{"formula": "Ga2PAs", "sg": "Pm", "case": "substitutional Se on the P site (SeP) (site 1 of 4), 1/8 substitution", "xc": "r2SCAN", "computed largest gap near EF [eV]": 1.092, "computed ε(lowest unoccupied) − ε(highest occupied) [eV]": 0.000, "expt.": "undoped GaP0.5As0.5 (alloy, F-43m): band gap = 2.05 eV"}
{"formula": "GaKSb4", "sg": "Pnma", "case": "substitutional Al on the Ga site (AlGa), 1/8 substitution", "xc": "r²SCAN0", "computed largest gap near EF [eV]": 1.582, "computed ε(lowest unoccupied) − ε(highest occupied) [eV]": 1.582}
{"formula": "In6As5Sb", "sg": "C2", "case": "Fe substituting for In (next to 4 As), 1 in 24", "xc": "r²SCAN0", "remark": "doubtful", "computed largest gap near EF [eV]": 1.200, "computed ε(lowest unoccupied) − ε(highest occupied) [eV]": 1.200}
{"formula": "fergusonite lutetium orthoniobate", "case": "substitutional Pb on the Lu site (PbLu), 1/4 substitution", "xc": "PBEsol", "computed largest gap near EF [eV]": 2.061, "computed ε(lowest unoccupied) − ε(highest occupied) [eV]": 0.000}